DFT results

| compound | system | theory | remark | result |
|---|---|---|---|---|
| a free-standing (110) film of 6 cation layers cut from tetragonal (P42/nmc) ZrO2 | indexed on a 3.6 × 3.6 × 5.2 Å cell, with 2 × (O replaced by 2 F) on each face per 26 Å² cell | HSE06 on r²SCAN+rVV10 geometries | not checked against measurements | energy of the parent bulk crystal relative to the bulk monoclinic (P21/c) phase 95.3 meV per cation |
| unsupported 6-cation-layer (111) slab cleaved from ferroelectric o-Hf0.5Zr0.5O2 (Pca21) | polar axis: c, ordering: alternate Hf and Zr planes, adsorbates: none | LDA on r²SCAN+rVV10 geometries | not checked against measurements | energy of the parent bulk crystal relative to the bulk monoclinic (P21/c) phase 43.3 meV per cation; vacuum level offset ΔE_vac (positive polar face minus negative polar face) -2.11 eV |
| unsupported 2-cation-layer (001) slab cleaved from ferroelectric o-HfO2 (Pca21) | bare surfaces, in-plane lattice vectors optimized, as-cleaved areas, polar c-axis, faces assigned from the as-cleaved polarization | HSE06 on r²SCAN+rVV10 geometries | not checked against measurements | energy of the parent bulk crystal relative to the bulk monoclinic (P21/c) phase 72.4 meV per cation |